DFT results

hydroxylated m-ZrO2(-111) at a bridging OH coverage of 4.5 nm⁻², surface Zr atom (bonded to 6 O, and to N of the adsorbate; 1.5 Å below the adsorbate-free surface's top heavy atom) beside the adsorbed product of the step O-Zr(C5H5)(NMe2)2* + O3 → O-Zr(C5H5)(NMe2)(NMeCH2-OOOH)* (earlier: ZrCp(NMe2)3 binds at O-H and loses NMe2 as HNMe2), adsorption density 0.75 nm⁻²; r2SCAN ΔSCF on r2SCAN+rVV10 geometries (remark: its lab check passed, but had no case like this; its calibration, in a metal, may not carry over; the product may have lower forms; less sure for a transition metal in a compound); EB(Zr 3d5/2) (adsorbate-free surface E_vac = 0, calibrated to one experimental line) 185.87 eV